* ordered AlSb0.125As0.875 in #216, Al-site Ir, an ordered alloy, on the 16e site with 3 As + 1 Sb neighbours at a mean 2.49 Å: r²SCAN with HSE06 band edges zero-phonon transition energy for electron capture by the q = +1 defect 0.88 eV, E_rel (e⁻ capture at q = +1) 0.21 eV, ⟨ħω⟩ (e⁻ capture, initial q = +1) 26 meV, lower limit of the Huang-Rhys parameter for electron capture at q = +1 8.2, classical energy barrier to non-radiative electron capture by the defect in charge state +1 0.52 eV, PL band width W(300 K) for electron capture by the +1 state 0.26 eV
* 1T-hafnium disulfide in #164, Hf-site Pd: r²SCAN+rVV10 with HSE06 band edges (remark: a lower state may be missing) ZPL for capture of a valence-band hole (initial charge state -1) 1.21 eV, lattice reorganization energy λ (h⁺ capture, initial q = -1) 0.55 eV, mean phonon energy of the q → q + 1 hole-capture transition with q = -1 26 meV, lower bound to the Huang-Rhys S factor for hole capture at a centre in charge state -1 21.6, classical hole capture barrier (q = -1) 0.20 eV, 300 K emission peak width (FWHM) for capture of a VBM hole by the -1 charge state 0.41 eV
* MgZnSe2 in P-4m2, Hf on Zn's site, an ordered alloy: hybrid DFT (HSE06) ZPL for capture of a valence-band hole (initial charge state +1) 1.97 eV, lattice reorganization energy λ (h⁺ capture, initial q = +1) 0.40 eV, mean phonon energy of the q → q + 1 hole-capture transition with q = +1 29 meV, lower bound to the Huang-Rhys S factor for hole capture at a centre in charge state +1 13.9, classical hole capture barrier (q = +1) 1.53 eV, PL peak position for radiative hole capture by the +1 charge state 1.57 eV
* magnesium aluminate spinel, Mg-site W: DD-RSH-CAM ZPL for capture of a valence-band hole (initial charge state +1) 5.76 eV, lattice reorganization energy λ (h⁺ capture, initial q = +1) 1.85 eV, mean phonon energy of the q → q + 1 hole-capture transition with q = +1 67 meV, lower bound to the Huang-Rhys S factor for hole capture at a centre in charge state +1 27.5, classical hole capture barrier (q = +1) 2.07 eV, PL peak position for radiative hole capture by the +1 charge state 3.91 eV
* ordered AlSb0.5As0.5 in #115, Al-site Hf, an ordered alloy: DD-RSH-CAM (remark: this method missed its lab check on levels) ZPL for capture of a valence-band hole (initial charge state 0) 1.18 eV, lattice reorganization energy λ (h⁺ capture, initial q = 0) 0.15 eV, mean phonon energy of the q → q + 1 hole-capture transition with q = 0 27 meV, lower bound to the Huang-Rhys S factor for hole capture at a centre in charge state 0 5.6, classical hole capture barrier (q = 0) 1.74 eV, PL peak position for radiative hole capture by the 0 charge state 1.03 eV
* Si2CN4 in Aea2, La on C's site: hybrid DFT (HSE06) (remark: not checked against measurements) zero-phonon transition energy for electron capture by the q = 0 defect 3.32 eV, E_rel (e⁻ capture at q = 0) 1.52 eV, luminescence band maximum for radiative capture of an electron by the defect with charge 0 1.79 eV, PL band width W(300 K) for electron capture by the 0 state 0.78 eV
* rock-salt PbSe in Fm-3m, Nb on Pb's site: hybrid DFT (HSE06) (remark: a charge may not be stable; this method missed its lab check on levels) zero-phonon transition energy for electron capture by the q = +3 defect 0.38 eV, E_rel (e⁻ capture at q = +3) 0.25 eV, ⟨ħω⟩ (e⁻ capture, initial q = +3) 19 meV, lower limit of the Huang-Rhys parameter for electron capture at q = +3 12.7, classical energy barrier to non-radiative electron capture by the defect in charge state +3 0.02 eV
* InAlP2 in P-4m2, interstitial Ti: r²SCAN with HSE06 band edges (remark: a lower state may be missing; a charge may not be stable) zero-phonon transition energy for electron capture by the q = +2 defect 1.41 eV, E_rel (e⁻ capture at q = +2) 0.63 eV, PL band width W(300 K) for electron capture by the +2 state 0.43 eV
* Al7BN8 in #8, Al-site Ce, an ordered alloy, on the 4b site with 4 N neighbours at a mean 1.90 Å: r²SCAN with HSE06 band edges (remark: not checked against measurements) ZPL for capture of a valence-band hole (initial charge state 0) 3.05 eV, lattice reorganization energy λ (h⁺ capture, initial q = 0) 0.86 eV, mean phonon energy of the q → q + 1 hole-capture transition with q = 0 65 meV, classical hole capture barrier (q = 0) 1.38 eV, 300 K emission peak width (FWHM) for capture of a VBM hole by the 0 charge state 0.61 eV
* ordered Mg0.125Zn0.875Se in #216, Ti at an interstitial site, an ordered alloy: r²SCAN with HSE06 band edges (remark: a lower state may be missing) ZPL for capture of a valence-band hole (initial charge state +1) 1.49 eV, lattice reorganization energy λ (h⁺ capture, initial q = +1) 0.29 eV, mean phonon energy of the q → q + 1 hole-capture transition with q = +1 24 meV, lower bound to the Huang-Rhys S factor for hole capture at a centre in charge state +1 12.2, classical hole capture barrier (q = +1) 1.22 eV, 300 K emission peak width (FWHM) for capture of a VBM hole by the +1 charge state 0.30 eV
* GaAl3P4 in P-43m, Re on Al's site, an ordered alloy: hybrid DFT (HSE06) zero-phonon transition energy for electron capture by the q = +1 defect 1.44 eV, E_rel (e⁻ capture at q = +1) 0.11 eV, luminescence band maximum for radiative capture of an electron by the defect with charge +1 1.33 eV, PL band width W(300 K) for electron capture by the +1 state 0.18 eV
* InAl3P4 in P-43m, interstitial Co, an ordered alloy: hybrid DFT (HSE06) (remark: a lower state may be missing; this method missed its lab check on levels) zero-phonon transition energy for electron capture by the q = +2 defect 1.87 eV, E_rel (e⁻ capture at q = +2) 0.20 eV, ⟨ħω⟩ (e⁻ capture, initial q = +2) 38 meV, lower limit of the Huang-Rhys parameter for electron capture at q = +2 5.4, classical energy barrier to non-radiative electron capture by the defect in charge state +2 3.38 eV, luminescence band maximum for radiative capture of an electron by the defect with charge +2 1.66 eV
* hexagonal cadmium selenide, Cd-site Ir: r²SCAN+rVV10 with HSE06 band edges zero-phonon transition energy for electron capture by the q = +1 defect 0.81 eV, E_rel (e⁻ capture at q = +1) 0.28 eV, ⟨ħω⟩ (e⁻ capture, initial q = +1) 20 meV, lower limit of the Huang-Rhys parameter for electron capture at q = +1 14.2, classical energy barrier to non-radiative electron capture by the defect in charge state +1 0.25 eV, PL band width W(300 K) for electron capture by the +1 state 0.29 eV
* ordered GeSe0.75S0.25 in #2, Ge-site Ti, an ordered alloy, on the 2i site with 1 S + 2 Se neighbours at a mean 2.53 Å: r²SCAN+rVV10 with HSE06 band edges (remark: this method missed its lab check on levels) zero-phonon transition energy for electron capture by the q = +1 defect 0.79 eV
* gamma-InSe in R3m, interstitial Cr: hybrid DFT (HSE06) (remark: a lower state may be missing; this method missed its lab check on levels) zero-phonon transition energy for electron capture by the q = +2 defect 0.82 eV, E_rel (e⁻ capture at q = +2) 0.16 eV, ⟨ħω⟩ (e⁻ capture, initial q = +2) 18 meV, lower limit of the Huang-Rhys parameter for electron capture at q = +2 8.9, classical energy barrier to non-radiative electron capture by the defect in charge state +2 0.68 eV, luminescence band maximum for radiative capture of an electron by the defect with charge +2 0.66 eV
* zinc-blende cadmium sulfide, Cd-site Pb: hybrid DFT (HSE06) zero-phonon transition energy for electron capture by the q = +1 defect 1.22 eV, E_rel (e⁻ capture at q = +1) 0.51 eV, ⟨ħω⟩ (e⁻ capture, initial q = +1) 34 meV, lower limit of the Huang-Rhys parameter for electron capture at q = +1 14.9, classical energy barrier to non-radiative electron capture by the defect in charge state +1 0.25 eV, luminescence band maximum for radiative capture of an electron by the defect with charge +1 0.71 eV